Computed values

a-GaZnO (Ga:Zn = 1:5), Ga atom (bonded to 4 O; 3.78 Å from the defect) at an O vacancy with one H 2.3 Å away (charge -1; as H on metal; the missing O was bonded to 1 Ga and 3 Zn; the metals nearest to the vacant site are Zn at 1.3 Å, Ga at 1.5 Å, Zn at 2.0 Å, Zn at 2.4 Å and Zn at 3.5 Å) / LAK on r²SCAN geometries (remark: such values missed their lab check; a learned potential made the glass; metals trap two of the electrons, and in HSE06 such forms are almost never as stable as charge +1; the sign means little, as η is near 1) / quadrupole interaction constant C_Q of the ⁷¹Ga nucleus: -13.6 MHz
polar orthorhombic (Pca21) Hf0.5Zr0.5O2 with Y on 12.5% of the cation sites and Mo on 6.25% of the cation sites, stress-free, Hf13Zr13Y4Mo2O64 SQS supercell, one configuration / r²SCAN+rVV10 / mean static k value at fixed strain: 24.7 / static dielectric constant for E ∥ a (long axis), clamped cell: 20.2 / ε_22(0), electronic plus ionic, at fixed strain: 27.0 / static dielectric constant along the polar c axis at fixed strain: 26.9
single Sn adatom at a close-packed step on the W(110) surface / PBEsol (remark: the same calculation in r2SCAN+rVV10 missed its lab check on metal adatoms) / adsorption energy at the base of the step, with respect to an isolated atom (negative means binding): -5.465 eV
Hf (P6_3/mmc, No. 194), niobium diffusion by exchange with a vacancy, substitutional on the Hf site, paired with V_Hf / r2SCAN / m_Nb at the TS: 0 Bohr magnetons / relaxation volume at the saddle point: -13.1 Å3 / shortest Nb-Hf interatomic distance at the saddle point: 2.69 Å